DFT results

When gaseous Cu(C5H2F7N2)2 (C5H2F7N2 has SMILES N=C(C(F)=C([NH-])C(F)(F)F)C(F)(F)F) (from the crystal with space group P21/c, 2 formula units per primitive cell) is calculated with r²SCAN on an unrelaxed geometry taken from a crystal, the energy of the S = 3/2 state relative to the S = 1/2 state is 190 kJ/mol. When the aqueous process that converts H$_{2}$O$_{2}$ + Al(OH)$_{2}$(NHAl(OH)$_{2}$(H$_{2}$O))(H$_{2}$O) to Al(OH)$_{2}$(OOH)(H$_{2}$O) + Al(OH)$_{2}$(NH$_{2}$)(H$_{2}$O) (1 M undissociated species in pure water, implicit solvent only) is calculated with LC-ωPBE-D3(BJ)/SMD//B3LYP-D4 (remark: checked against only a few measurements), the reaction Gibbs energy Δ$_{r}$G at 25 °C is -13.4 kJ/mol. We ran DFT (PBEsol) on the band of the scissor of CH2 bonded to C and N (mixed with the antisymmetric deformation of CH3 bonded to C; antisymmetric deformation of CH3 bonded to N; 3 modes per cell) at the reacting site after the step N-H* + Hf(NEtMe)4 → N-Hf(NEtMe)3* + HNEtMe on AlN(10-10), with one NH2 on each top Al and one H on each top N (0.9 nm² cell) (remark: not checked against measurements; the product may have lower forms) and found that its infrared intensity per cell for polarization perpendicular to the surface is 2.4 km/mol. When cyclo[C(CH2CH3)CHCH(O)CHCHCH] adsorbed on Mo(111) is calculated with rev-vdW-DF2, the shortest interfacial C–Mo bond, adsorbate C to surface Mo is 2.18 Å, the shortest interfacial O–Mo bond, adsorbate O to surface Mo is 2.12 Å, the maximum C–C bond distance in the adsorbate is 1.54 Å and the d(C–O) in the adsorbate is 1.46 Å. We ran r²SCAN+rVV10//rev-vdW-DF2 on the reaction Ru(tmm)(CO)3* + O* → Ru(CH2C(CH)CH2)(CO)3* + OH* on Ru(0001) precovered with 5.0 O per nm² (1.59 nm² cell, tmm: trimethylenemethane) (remark: the same calculation in rev-vdW-DF2 missed its lab check on clean surfaces' barriers; the clean surface's cell may differ in width) and found that its difference in gas-referenced transition-state energy between the covered and clean surfaces (covered − clean) is 1.44 eV. When the reaction O-SiH(NMe2)2* + OH → O-Si(NMe2)2(OH)* + H (ligand's substitution by a radical; following O-H* + SiH(NMe2)3 → O-SiH(NMe2)2* + HNMe2; the grafted Si is bonded to one O of the surface) on α-cristobalite SiO2(101) with 4.9 single silanols per nm² (1.63 nm² cell) is calculated with HSE06-D3(BJ)//r²SCAN+rVV10 (remark: not checked against measurements; the surface has already gained unpaired spins), the ΔE$_{ads}$ before reaction (negative if bound) is -1.51 eV. We ran ωB97X-D3(BJ) on the gas-phase reaction HfCpCl3 + cyclo[NHSiH2NHSiH2] → Hf(NHSiH2NHSiH2Cl)CpCl2 (second reactant: a molecular model of a silazane ring of two Si; surface modeled: silicon nitride) (remark: the new group bends back onto the metal, which a surface may not allow) and found that its Hirshfeld partial charge on Hf in the reaction product is 0.58 e and its reaction-centre Si charge in the product by Hirshfeld partitioning is 0.37 e. We ran r²SCAN+rVV10 on a w-AlN(0001) capacitor with SrO-terminated SrMoO$_{3}$(001) electrodes under short-circuit boundary conditions (8 cation planes thick, cubic perovskite SrMoO3 strained to fit the film, single domain) (remark: not checked against measurements; an electrode reconstructed; an interface reacted; sensitive to spin) and found that its out-of-plane electric field E$_{film}$ (negative if opposed to the polarization P) is -20.7 MV/cm. We ran one-shot HSE06 on r²SCAN+rVV10 orbitals and geometries on a Pca2_1 HfO$_{2}$ (111) slab in vacuum (8 cation layers) (c as the polar axis, 4 O removed from each side per 45 Å² cell, 2 F added for every O removed) (remark: not checked against measurements; the k-mesh can miss a band edge) and found that its ionization potential E$_{vac}$ − E$_{VBM}$ at the positively polarized surface is 7.40 eV, its ionisation potential at the negatively polarised face is 9.76 eV, its E$_{vac}$ − E$_{CBM}$ at the positive polar face is 3.49 eV, its EA of the negatively polarized surface is 5.85 eV and its calculated energy band gap (counting any surface states) is 3.91 eV. When a Ge dangling bond (backed by two Ge and one O) near the interface of Al2O3 on Ge(001) (0.3 Å into the Ge from interface 2, the lower (001) face of Ge against Al2O3, total charge +1, reaction: Ge-H + H on an anion → bare Ge + H2) is calculated with hybrid DFT (HSE06) (remark: one path at one site in one model; the atom ends bonded to another, not bare; not checked against measurements), the product-state energy referenced to the neutral dangling bond alone, gaseous H$_{2}$ and a hole at the valence band edge of Ge is 0.14 eV. When an In atom (bonded to 6 O; 3.54 Å from the defect) at interstitial H (charge -1; as a hydroxyl; nearest metals In at 2.6 Å, In at 2.6 Å, In at 2.6 Å, In at 2.8 Å and In at 3.1 Å) in amorphous oxide of In and Ga in the atomic ratio 3:1 is calculated with DFT (r2SCAN) (remark: not checked against measurements; a learned potential made the glass; it may ionize in a larger cell; metals trap two of the electrons, and in HSE06 such forms are almost never as stable as charge +1; includes a lasting rearrangement of the glass; without the cell's charged background, about 0.2 eV higher per unit of positive charge; with the core hole its sign may differ), the initial-state contribution to the In 1s binding energy shift from the average over In atoms in the defect-free film is -0.22 eV and the initial-state In 1s core-level binding energy shift relative to the same atom in the defect-free structure is -0.10 eV. We ran CCSD(T)//ωB97X-D3(BJ) on the appearance of F⁺ from gaseous PFCl$_{2}$ under electron impact (co-products: PCl$_{2}$ + 2 e⁻) (remark: not checked against measurements) and found that its 0 K thermochemical threshold energy is 22.32 eV. We ran r²SCAN molecular dynamics on the recoil ejection of GeCl from the surface of dimerized Si$_{0.5}$Ge$_{0.5}$(100) (2×1) with one Cl adsorbed on every dimer atom (kick along the outward normal to the group GeCl as a whole, which has 1 Ge-Ge and 2 Ge-Si bonds to the surface and whose Ge lies 2.07 Å below the highest atom, 1.22 nm² cell at 0 K) (remark: not checked against measurements; the threshold for a recoil of one of its atoms alone could be quite different) and found that its threshold recoil energy is 7.30 eV and its E$_{th}$(recoil)/E$_{removal}$(frozen atoms) is 1.39. We ran r²SCAN+rVV10 on polar orthorhombic (Pca2_1) HfO$_{2}$, Gd on 3.12% of cation sites, Sc on 3.12% of cation sites, compensating O vacancies on 1.56% of O sites (zero pressure, single Hf$_{30}$GdScO$_{63}$ SQS realization, lowest switching path found with all atoms free to move independently, 32 f.u.) (remark: 4f levels left out) and found that its transition-state cell volume normalised by the number of cation sites is 33.09 Å^3 and its calculated energy band gap (at the transition state) is 3.85 eV. When a single Ge adatom on Si(111), with one H on each top Si atom is calculated with rev-vdW-DF2 (remark: the same calculation in r2SCAN+rVV10 missed its lab check on barriers; it has partly or wholly broken a bond of the surface), the adatom migration barrier for hopping in the most favorable direction is 0.999 eV. When decomposition of adsorbed Co(CO)(NO) to adsorbed Co(CO) and adsorbed NO on Co/Si-terminated CoSi(100) is calculated with harmonic transition-state theory on RPBE//rev-vdW-DF2 (remark: an earlier saddle may be higher), the log10 of the rate constant of the forward reaction in s⁻¹ at 200 °C is 4.9, the log10 of the rate constant of the forward reaction in s⁻¹ at 300 °C is 6.3, the log10 of the rate constant of the forward reaction in s⁻¹ at 400 °C is 7.3 and the log10(k$_{rev}$/s⁻¹) at 300 °C, per site at unit coverages is 9.5.